Task: estimate the DFT-r2SCAN result for monoclinic V2K4O5Se2 in C2/m, #12.
Answer: energy above hull (E_hull) 12 meV atom⁻¹, E_coh 4.57 eV per atom and D_calc 2.88 g/cm3

Task: estimate the DFT-HSE06 result for monoclinic BiYRb2S4 in P2/m, #10.
Answer: calculated band gap 2.7 eV

Q: What does r²SCAN+rVV10 give for rhombohedral Mn3PS8 in R-3m, #166?
A: The bulk modulus is 42 GPa.

Task: estimate the r²SCAN + SOC result for orthorhombic WIn2O6 in P2_12_12_1, #19.
Answer: spin splitting ΔE_VB 8 meV, spin splitting of the conduction band 27 meV and k-linear conduction-band spin-splitting coefficient 0.22 eV Å

Task: estimate the DFT-HSE06 result for monoclinic C12H8N6O2S in C2/c, #15.
Answer: calculated band gap 3.9 eV

Q: What does r²SCAN+U give for tetragonal In2MnF4 in I4/mmm, #139?
A: The nearest-neighbour Mn–F distance is 2.11 angstrom and the nearest-neighbour In–F distance is 2.60 angstrom.

Q: What does DFT-r2SCAN give for AmReH9 in P63/mmc?
A: The average Bader charge of Am is 1.60 e, the average Bader charge of Re is 1.24 e and the average Bader charge of H is -0.32 e.

Q: What does DFT-r2SCAN give for hexagonal Sn3Ir2NiLa3 in P-62m, #189?
A: The average interband ε₂ between 800 and 2500 nm is 29.

Task: estimate the r²SCAN+rVV10 shifted to the HSE06 gap result for C6H7ClCoN2O3 in P21/c.
Answer: energy at which direct absorption first reaches 1 per micrometre 3.18 eV, calculated onset–gap separation (E_onset − E_gap) 0.01 eV, energy at which direct absorption first reaches 10 per micrometre 3.33 eV, α_direct at λ = 589 nm 0.00 per μm and ideal PCE at 0.5 μm absorber thickness (direct transitions only) 2.9 %

Q: What does DFT-r2SCAN give for Sc3Ta2C4 in C2/m?
A: The elastic modulus c11 is 280 GPa, the elastic modulus c12 is 88.9 GPa, the elastic modulus c13 is 81.7 GPa, the elastic modulus c22 is 368 GPa, the elastic modulus c23 is 79.2 GPa and the elastic modulus c33 is 374 GPa.

Task: estimate the DFT-r2SCAN result for tetragonal Pd9MgY2 in P4/mmm, #123.
Answer: G-modulus 47.1 GPa, elastic modulus (E) 127 GPa, transverse contraction ratio 0.35, D_calc 9.70 g/cm3, bulk modulus under hydrostatic loading 138 GPa and Ranganathan–Ostoja-Starzewski anisotropy index 1.3

Task: estimate the DFT-r2SCAN result for Rh2CuInB in P4/mmm.
Answer: bare intraband plasma frequency ħω_p 4.63 eV, lowest bare plasma energy over all polarisations 3.97 eV, lowest plasmon energy 14.56 eV, total solar absorptance of an opaque surface 50 %, luminous transmittance of a 10 nm thick film 29 % and width of the hyperbolic frequency range 0.00 eV

Task: estimate the DFT-r2SCAN result for monoclinic Ag3PdCa in P2_1/m, #11.
Answer: CIE L* 81, CIELAB red-green coordinate a* 5, colour coordinate b* 9 and chroma C* 10

Task: estimate the r²SCAN+rVV10 result for monoclinic Bi2LaCs3Se6 in C2/m, #12.
Answer: Bader volume averaged over Cs sites 38.2 Å³, Bader volume averaged over La sites 22.6 Å³, Bader volume averaged over Bi sites 24.4 Å³ and Bader volume averaged over Se sites 37.6 Å³

Task: estimate the DFT-r2SCAN result for orthorhombic Au10SrGe2 in Fmmm, #69.
Answer: bare intraband plasma frequency ħω_p 4.93 eV, lowest bare plasma energy over all polarisations 4.36 eV, LSPR quality factor −ε′/ε″ (λ = 633 nm) 0.84, total solar absorptance of an opaque surface 29 %, luminous transmittance of a 10 nm thick film 26 % and width of the hyperbolic frequency range 0.00 eV

Task: estimate the DFT-r2SCAN result for orthorhombic Ga3CuRh4 in Pmmm, #47.
Answer: CIE L* 77, CIELAB red-green coordinate a* 2, colour coordinate b* 2 and chroma C* 3